With HSE06, we obtain for S₆SiSn₄ (Cc) a theoretical least direct gap of 1.95 eV, a theoretical band gap with spin-orbit coupling of 1.88 eV and a theoretical least direct gap with spin-orbit coupling of 1.93 eV. Calculations on AgAl3As2Te2 (P-4m2) with HSE06 yield a theoretical least direct gap of 1.64 eV, a theoretical band gap with spin-orbit coupling of 1.47 eV and a theoretical least direct gap with spin-orbit coupling of 1.49 eV.